* a single Co adatom on Cu(100) with Ni in a quarter of its top layer: RPBE (remark: the same calculation in r2SCAN+rVV10 missed its lab check on metal adatoms; the added element's arrangement is assumed) adatom adsorption energy, E_ads = E(slab+atom) − E(slab) − E(atom) -2.869 eV